First-principles data

triclinic Cu2InAlSeS3 [P1] by LDA → average electron effective mass 0.11 mₑ
CsRbNa2S2 [P4mm] by r2SCAN → average electron effective mass 0.30 mₑ